compound; system; theory; remark; E_F relative to the VB edge [eV]; increase in the optical gap ΔE_g,opt [eV]; optical effective mass of electrons m*_opt [m₀]; plasma energy E_p without background dielectric screening [eV]
R3m InGaZnO4 with 11.1% of the In atoms replaced by Te (1.4×10²¹ cm⁻³); crystalline, separate Ga and Zn layers, periodic dopants (q = 0, site sym. m), undoped r2SCAN cell, w/o SOC; TASK on r²SCAN geometries; "the same calculation in HSE06 missed its lab check; another form is close in energy, and other methods may prefer it"; 3.854; 1.198; 0.526; 1.89
Cl-substituted cubic ZnS (F-43m) ([Cl] = 8.0×10²⁰ cm⁻³, 3.12% of S sites); neutral dopants on a regular lattice, r2SCAN cell of the dopant-free crystal, SOC off; r2SCAN; "the same calculation in HSE06 missed its lab check; the sampled k-points may miss some valleys"; 3.663; 1.065; 0.468; 1.53